Calculated properties

NiMn$_{5}$O$_{4}$(BO$_{3}$)$_{2}$ (No. 26) / r2SCAN+U / volume per atom: 10.1 A^3/atom
CsAgV$_{2}$Cl$_{8}$ (No. 147) / r2SCAN+U+rVV10 / volume per atom: 27.6 A^3/atom
Cs6TcP4 (P63mc) / r2SCAN+rVV10 / volume per atom: 38.6 A^3/atom
HgTiMoO$_{6}$ (No. 143) / r²SCAN / volume per atom: 12.5 A^3/atom
Ca$_{4}$InGa$_{2}$ (No. 166) / r²SCAN / volume per atom: 28.7 A^3/atom
YMgO (Cmce) / r²SCAN / volume per atom: 21.0 A^3/atom
LiIn$_{3}$Cl$_{6}$ (No. 225) / r2SCAN+rVV10 / volume per atom: 24.9 A^3/atom
Ca$_{3}$Pt$_{2}$Bi$_{3}$ (No. 63) / r2SCAN+rVV10 / volume per atom: 25.8 A^3/atom
LaZn$_{3}$Al (No. 67) / r²SCAN / volume per atom: 19.6 A^3/atom
Mg16Al12P (R3m) / r²SCAN / volume per atom: 19.5 A^3/atom
Li$_{2}$AgP$_{4}$O$_{12}$ (No. 2) / r²SCAN / volume per atom: 12.4 A^3/atom
Hf$_{5}$NbN$_{6}$ (No. 12) / r²SCAN / volume per atom: 11.5 A^3/atom
NiScPa$_{2}$S$_{5}$ (No. 36) / r²SCAN / volume per atom: 18.7 A^3/atom
LaNiIrAs$_{2}$ (No. 129) / r²SCAN / volume per atom: 17.6 A^3/atom
Na2MnSnS4 (C2) / r2SCAN+rVV10 / volume per atom: 22.8 A^3/atom
K$_{3}$Cu$_{2}$PuCl$_{9}$ (No. 12) / r2SCAN+U+rVV10 / volume per atom: 25.8 A^3/atom